chromium metal, (001)-cut slab, thickness of about 10 Å, with substitution of the outermost Cr by Ni by PBE (remark: doubtful) → WF 4.33 eV
ordered TiW0.5Mo0.5Si2 (Pmm2, no. 25), Sc dopant on a Ti site (ScTi) (next to 4 Mo, 6 Si and 2 Ti), on 1 of 8 sublattice sites by r²SCAN → near-Fermi-level density of states (DOS, window half-width ≈ 0.4 eV) 0.418 states/eV per atom
HfAl (P4/mmm), Nb substituting for Hf, 25% Nb by r²SCAN → near-Fermi-level density of states (DOS, window half-width ≈ 0.4 eV) 0.578 states/eV per atom
ordered CdSe0.75S0.25 (P-43m, no. 215) by revPBE → energy relative to the composition-weighted average of CdS and CdSe in their F-43m forms 4.444 meV atom⁻¹
ordered Cd0.2Mg0.8Se0.2Te0.8 (R-3m, no. 166), neutral Li at an interstitial site (Li_i), 30-site supercell by PBEsol → max. displacement of host atoms 0.231 Å
PtIrSi2 (P21/m, no. 11) by PBEsol → lattice parameter a 5.418 Å, b 3.549 Å, lattice parameter c 6.031 Å
phenacite-type germanium(IV) nitride by PBE (remark: doubtful: it includes the strain energy of another functional's geometry) → E_f -0.03 eV per atom [experiment: Ge3N4 (phase not stated): formation enthalpy = -15.7 kcal/mol (298 K)]
rock-salt SrS (Fm-3m), (110) surface, 10.7 Å film by PBE0@PBE → electron affinity (EA) 1.48 eV
Au3Sc(0001) surface (P63/mmc, no. 194), 12.0 Å slab by r²SCAN (remark: doubtful) → near-Fermi-level density of states (DOS, window half-width ≈ 0.2 eV) 0.607 states/eV per atom
Ga2InP2As (Imm2) by HSE06@PBE → computed min. direct gap 1.508 eV
NiAs-type vanadium phosphide(11-20) surface, 11.0 Å slab by LDA → computed bandgap 0.00 eV
SnTi2CN2 (P3m1, no. 156), neutral Sn on the Ti site (SnTi) (next to 6 N), 24-site supercell by PBEsol → average nearest-neighbor outward relaxation at the defect site 0.028 Å, max. displacement of host atoms 0.054 Å